Simulation summary

r2SCAN+rVV10 predicts that the reaction O-H* + Si(nPr)Cl3 → O-Si(nPr)Cl2* + HCl (Si(nPr)Cl3 = trichloro(propyl)silane) on methylated amorphous SiO2 (a model of SiOCH), with 2.8 Si-CH3 and 1.4 OH per nm² (1.45 nm² cell) (remark: one patch of a glass that a learned potential made; the slab may have a lower form) has a H–Cl separation at the saddle point for the bond that forms of 2.16 Å, a Si–O separation at the saddle point for the bond that forms of 1.92 Å, an O–H separation at the saddle point for the bond that breaks of 0.98 Å, a Si–Cl separation at the saddle point for the bond that breaks of 2.23 Å, a lower bound on the saddle-point imaginary frequency of 26 cm⁻¹ and a zero-point vibrational energy (ZPVE) correction to the transition-state energy vs separated reactants of 0.04 eV.